Simulation summary

With HISS, we obtain for a substitutional vanadium impurity at the Ti site in LaTiAlGe2 (I-4m2) (substitution level 1/5) a mean density of states in a window of roughly ±0.4 eV centred on E_F of 0.352 states/eV per atom, a spin polarization around the Fermi energy of -3.64 %, a net spin magnetic moment per cell of 0.407 μ_B and a largest on-site spin moment of 2.704 μ_B.
With optB88-vdW, we obtain for La3Rh2Pt7 (C2/m) a mean density of states in a window of roughly ±0.4 eV centred on E_F of 0.761 states/eV per atom.
With DFT-HSE06, we obtain for a substitutional Zr impurity at the Ru site (Zr_Ru) in RuO2 (P42/mnm) (doped with 25% zirconium) a mean density of states in a window of roughly ±0.4 eV centred on E_F of 0.245 states/eV per atom.
With r²SCAN-L, we obtain for C substituting for O in MgY3O (C2/m) (1 in 7) a mean density of states in a window of roughly ±0.4 eV centred on E_F of 0.712 states/eV per atom.
With DFT-HSE06, we obtain for a neutral N self-interstitial (N_i) in Ca6FeN5 (P63/mcm) (24 atoms per supercell) a mean density of states in a window of roughly ±0.4 eV centred on E_F of 0.137 states/eV per atom, a spin polarization around the Fermi energy of 99.99 %, a net spin magnetic moment per cell of 5 μ_B and a largest on-site spin moment of 2.198 μ_B.
Calculations on W2MoReS8 (Imm2) with DFT-HSE06 yield a mean density of states in a window of roughly ±0.4 eV centred on E_F of 0.183 states/eV per atom.
With DFT-r2SCAN, we obtain for a neutral Au-on-Ge antisite (site 1 of 3) in Ca2AuCu3Ge4 (P-4m2) (30-atom cell) a mean density of states in a window of roughly ±0.4 eV centred on E_F of 0.370 states/eV per atom.
Calculations on a neutral Nb vacancy (site 2 of 5) in Nb14WZn (P4/mmm) (32-atom cell) with DFT-r2SCAN yield a mean density of states in a window of roughly ±0.4 eV centred on E_F of 1.010 states/eV per atom.
With DFT-PBEsol, we obtain for a neutral Fe antisite on the Ti site (Fe_Ti) (site 2 of 2) in Ti3FeS6 (P-31c) (40 atoms per supercell) a mean density of states in a window of roughly ±0.4 eV centred on E_F of 0.726 states/eV per atom, a spin polarization around the Fermi energy of 7.14 %, a net spin magnetic moment per cell of 5.047 μ_B and a largest on-site spin moment of 1.527 μ_B.
With r²SCAN+SOC, we obtain for a substitutional Pb impurity at the Ga site (Pb_Ga) in Ti4Ru5Ga (P4/mmm) (substitution level 1/4) a mean density of states in a window of roughly ±0.4 eV centred on E_F of 0.240 states/eV per atom.
Calculations on a neutral Y vacancy in CaY6Se8 (Fm-3m) (60-atom cell) with SG4 (remark: doubtful) yield a mean density of states in a window of roughly ±0.4 eV centred on E_F of 0.335 states/eV per atom.
With DFT-HSE06, we obtain for a neutral vacant Zn site (Va_Zn) in Pt5Pd2Zn (C2/m) (32 atoms per supercell) a mean density of states in a window of roughly ±0.4 eV centred on E_F of 0.731 states/eV per atom.
With DFT-r2SCAN, we obtain for a neutral vacant Zr site (Va_Zr) (5-fold site) in Zr2TiC2 (C2/m) (30 atoms per supercell) a mean density of states in a window of roughly ±0.4 eV centred on E_F of 0.527 states/eV per atom.
With OFR2, we obtain for Ag9In5 (P3m1) (remark: doubtful) a mean density of states in a window of roughly ±0.4 eV centred on E_F of 0.318 states/eV per atom.
Calculations on a nanosheet of ordered HfVS2Te0.5Se1.5 with DFT-PBEsol yield a mean density of states in a window of roughly ±0.4 eV centred on E_F of 0.536 states/eV per atom, a spin polarization around the Fermi energy of 58.58 %, a largest on-site spin moment of 1.068 μ_B and a ΔE_mix vs. isostructural 2D HfVS2Te2 and 2D HfVS2Se2 of -3.080 meV per atom.
With DFT-HSE06, we obtain for a neutral vacant Rh site (Va_Rh) (site 1 of 4) in MgY3Rh8 (Cm) (36 atoms per supercell) a mean density of states in a window of roughly ±0.4 eV centred on E_F of 0.550 states/eV per atom.
Calculations on a substitutional Cs impurity at the K site (Cs_K) in K2HfNbO6 (Fm-3m) (substitution level 1/8) with HISS yield a mean density of states in a window of roughly ±0.4 eV centred on E_F of 0.422 states/eV per atom.
Calculations on a neutral vanadium self-interstitial in VW2TaS8 (P3m1) (36 atoms per supercell) with r²SCAN+D3(BJ) yield a mean density of states in a window of roughly ±0.4 eV centred on E_F of 0.392 states/eV per atom, a spin polarization around the Fermi energy of -2.04 %, a net spin magnetic moment per cell of 7.934 μ_B and a largest on-site spin moment of 2.774 μ_B.
Calculations on CoCrO4 (Cmcm) with WC yield a mean density of states in a window of roughly ±0.4 eV centred on E_F of 0.493 states/eV per atom, a spin polarization around the Fermi energy of 26.63 % and a largest on-site spin moment of 0.373 μ_B.
Calculations on a neutral Ni antisite on the Fe site (Ni_Fe) in Sr2FeNiO6 (Fm-3m) (40 atoms per supercell) with DFT-PBEsol yield a mean density of states in a window of roughly ±0.4 eV centred on E_F of 0.715 states/eV per atom and a largest on-site spin moment of 2.455 μ_B.
With HSE06+D3(BJ), we obtain for a neutral W vacancy in NbWS3Te (Pm) (36-atom cell) a mean density of states in a window of roughly ±0.4 eV centred on E_F of 0.319 states/eV per atom.
With BEEF-vdW, we obtain for As substituting for Si (5-fold site) in Y2NbIr4Si3 (P-4m2) (1 in 12) a mean density of states in a window of roughly ±0.4 eV centred on E_F of 0.581 states/eV per atom.
With HSEsol, we obtain for a substitutional Sc impurity at the Ca site (Sc_Ca) in Sr2CaAu2 (P4/mbm) (substitution level 1/6) a mean density of states in a window of roughly ±0.4 eV centred on E_F of 0.525 states/eV per atom.
With r²SCAN+D3(BJ), we obtain for a substitutional Br impurity at the O site (Br_O) in corundum-type V2O3 (R-3c) (substitution level 1/24) a mean density of states in a window of roughly ±0.4 eV centred on E_F of 0.445 states/eV per atom, a spin polarization around the Fermi energy of 99.06 %, a net spin magnetic moment per cell of 33 μ_B and a largest on-site spin moment of 1.757 μ_B.
With HISS, we obtain for a substitutional Y impurity at the Ca site (Y_Ca) in CaZnIn5 (P4/mmm) (substitution level 1/4) a mean density of states in a window of roughly ±0.4 eV centred on E_F of 0.327 states/eV per atom.
With BLYP, we obtain for CdB2 (P6/mmm) a mean density of states in a window of roughly ±0.4 eV centred on E_F of 0.238 states/eV per atom.
Calculations on a neutral vacant Co site (Va_Co) (next to 6 Co and 6 Ni) in Co7Ni2 (P-31m) (27 atoms per supercell) with DFT-PBEsol yield a mean density of states in a window of roughly ±0.4 eV centred on E_F of 1.148 states/eV per atom, a spin polarization around the Fermi energy of -61.96 %, a net spin magnetic moment per cell of 36.91 μ_B and a largest on-site spin moment of 1.737 μ_B.
Calculations on MgAl11N8As4 (Cm) (dopants on nearby sites) with DFT-PBEsol yield a mean density of states in a window of roughly ±0.4 eV centred on E_F of 0.128 states/eV per atom and a pair interaction energy (negative = attractive) of 0.609 eV.
With DFT-PBEsol, we obtain for a neutral vacant Pd site (Va_Pd) (site 4 of 5) in MgMnPd14 (P4/mmm) (32 atoms per supercell) a mean density of states in a window of roughly ±0.4 eV centred on E_F of 1.236 states/eV per atom, a spin polarization around the Fermi energy of 4.83 % and a largest on-site spin moment of 3.950 μ_B.
With rev-vdW-DF2, we obtain for Te substituting for Cu in Ca2CuO3 (Immm) (1 in 5) a mean density of states in a window of roughly ±0.4 eV centred on E_F of 0.141 states/eV per atom.
With DFT-r2SCAN, we obtain for a neutral vacant O site (Va_O) (site 4 of 4) in monazite EuPO4 (24 atoms per supercell) a mean density of states in a window of roughly ±0.4 eV centred on E_F of 0.297 states/eV per atom, a spin polarization around the Fermi energy of 100 %, a net spin magnetic moment per cell of 26 μ_B and a largest on-site spin moment of 6.245 μ_B.
With DFT-HSE06, we obtain for a substitutional Cu impurity at the Ag site (Cu_Ag) in Y2Pd5Ag (I4/mmm) (substitution level 1/4) (remark: doubtful) a mean density of states in a window of roughly ±0.4 eV centred on E_F of 0.136 states/eV per atom.